According to DFT-r2SCAN, an O atom (bonded to 2 In and 1 Zn; to 2 In and 2 Zn without the defect; 1.64 Å from the defect) at interstitial H (charge -1; as a hydroxyl; nearest metals In at 2.5 Å, In at 2.6 Å, Zn at 2.6 Å, Zn at 2.8 Å and In at 2.9 Å) in a-InGaZnO (In:Ga:Zn = 1:1:2) (remark: such values missed their lab check; a learned potential made the glass; metals trap two of the electrons, and in HSE06 such forms are almost never as stable as charge +1) has a quadrupole coupling C_Q of ¹⁷O of -3.38 MHz and a field-gradient asymmetry η of 0.51.

According to HISS, oxygen vacancy (V_O) close to the interface between amorphous HfO₂ and amorphous InGa₃Zn₂O₈ (a-InGa₃Zn₂O₈ side, 5.0 Å from interface 1, local coordination 2 Ga + 1 Zn) (remark: one site in one model; a metastable level in HSE06; the glass itself may hold the carrier; the same calculation in HSE06 missed its lab check) has a transition level above valence band of amorphous InGa3Zn2O8 (+1/0) of 3.29 eV.

According to rev-vdW-DF2, the dissociation of cyclo[C(CHCH₃)CHCHCHCH]* into cyclo[C(CHCH₂)CHCHCHCH]* and H* on the Si-terminated IrSi(011) surface (axes b < a < c) has a C-H distance in the transition state (breaking bond) of 1.41 Å, a magnitude of the transition state's imaginary frequency (rigid slab) of 726 cm-1, a net Bader charge on the adsorbate in the transition state of -1.00 e and a zero-point correction to the forward barrier of -0.20 eV.

According to r2SCAN+rVV10, an O atom (bonded to H and S; donating an H bond to O) of intact adsorbed MeSO3H on Ru(0001) with one hcp-bound O atom per four top-layer Ru atoms (2×2 periodicity) (adsorption density 0.99 nm⁻²) (remark: at best metastable, as a reacted form is lower) has a bond length O-H of 1.02 Å, a bond length O-S of 1.55 Å, a hydrogen-bond length from H to its acceptor (donated to O) of 1.52 Å and a height above the adsorbate-free surface's top heavy atom of 2.3 Å.